Simulation summary

[DFT-r2SCAN] TaFeNi2 (I4/mmm): formation energy = -0.17 eV per atom
[PET-OMat-S (machine-learned potential)] CoNiAgAl3 (I4/mmm), I4/mmm ordered phase, 100% dissimilar pairs: formation energy = -0.42 eV per atom
[DFT-r2SCAN] RaAg2SiTe4 (I222): formation energy = -0.62 eV per atom
[DFT-r2SCAN] ordered Ba0.5Ca1.5Pt3Cu (R3m): formation energy = -0.81 eV per atom
[r²SCAN+rVV10] MoW2Se4Te2 (P3m1): formation energy = -0.47 eV per atom
[DFT-r2SCAN] Nb3C4 (Immm): formation energy = 0.22 eV per atom
[PET-OMAD-S+D3(BJ) (machine-learned potential)] InSb5Te9 (P3m1): formation energy = -0.14 eV per atom
[PET-MAD-S 1.6 (machine-learned potential)] In2Al5As6Sb (R3m): formation energy = -0.47 eV per atom